Calculated properties

Task: estimate the r2SCAN meta-GGA result for a substitutional carbon impurity adjacent to a substitutional indium impurity in diamond-cubic Ge (space group Fd-3m) (at the measured lattice, charge -1, C3v symmetry).
Answer: mean distance from C to 3 Ge neighbours (for the defect's C, 64-site cell, one k-point) 2.063 Å and net spin moment 0 μB